[HSE06] an O vacancy with added N near the interface of amorphous ZrO2 on amorphous Al2O3, 0.1 Å into the amorphous Al2O3 from interface 1 (remark: one site in one model; the defect moves or rebonds away from this site; a lower structure may be missing; includes a wider rearrangement of the stack; not checked against measurements): binding energy (positive if bound) relative to a free N atom (Fermi level at mid-gap of amorphous ZrO2) = 2.00 eV
[r2SCAN+rVV10] an O vacancy with added N near the interface of amorphous Al2O3 on monolayer MoS2, 1.5 Å into the amorphous Al2O3 from interface 1 (remark: one site in one model; includes a wider rearrangement of the stack; a lower structure may be missing; not checked against measurements): binding energy (positive if bound) relative to a free N atom (Fermi level at mid-gap of monolayer MoS2) = 2.62 eV, binding energy (positive if bound) relative to a free N atom (Fermi level at the CBM of monolayer MoS2) = 4.51 eV